orthorhombic RbCN in Pmmn | PBEsol | lowest optical phonon at the zone centre (negative if imaginary) 38.23 cm⁻¹ | mean electronic relative permittivity 2.116 | long-wavelength refractive index (mean over directions) 1.455
orthorhombic Zr₂PdSi₂ in Immm | SevenNet-0 (machine-learned potential) | lowest optical phonon at the zone centre (negative if imaginary) 97.54 cm⁻¹
rhombohedral MnFe₃Si₄ in R3 | MACE-MPA-0 (machine-learned potential) | lowest optical phonon at the zone centre (negative if imaginary) 161.9 cm⁻¹
orthorhombic Ca₂Pt₂Hg in Immm | PBEsol | lowest optical phonon at the zone centre (negative if imaginary) 52.98 cm⁻¹
MgCeNi2P2 in P-3m1 | r2SCAN | lowest optical phonon at the zone centre (negative if imaginary) 74.97 cm⁻¹
monoclinic K₂AgYb₃S₆ in C2/m | SevenNet-l3i5 (machine-learned potential) (remark: doubtful: it relaxed to a cell whose proportions differ from the given one's by over 8%) | lowest optical phonon at the zone centre (negative if imaginary) -41.62 cm⁻¹
cubic Co₂InGe in Fm-3m | BEEF-vdW | lowest optical phonon at the zone centre (negative if imaginary) 152.6 cm⁻¹
monoclinic IrSbTe in P2₁/c | PBEsol | lowest optical phonon at the zone centre (negative if imaginary) 78.25 cm⁻¹
CaYCu2Ga4 in Amm2 | PET-MAD-S 1.6 (machine-learned potential) | lowest optical phonon at the zone centre (negative if imaginary) 88.24 cm⁻¹
tetragonal Na₄UO₅ in I4/m, +2.25% strain applied along the [001] axis | r2SCAN | lowest optical phonon at the zone centre (negative if imaginary) 127.2 cm⁻¹ | mean electronic relative permittivity 3.305 | long-wavelength refractive index (mean over directions) 1.818 | birefringence (extraordinary less ordinary index) 0.092
tetragonal MgScSn₆ in P4/mmm | PET-OMat-S (machine-learned potential) | lowest optical phonon at the zone centre (negative if imaginary) 49.72 cm⁻¹
hexagonal hafnium diboride | AM05 | lowest optical phonon at the zone centre (negative if imaginary) 457.0 cm⁻¹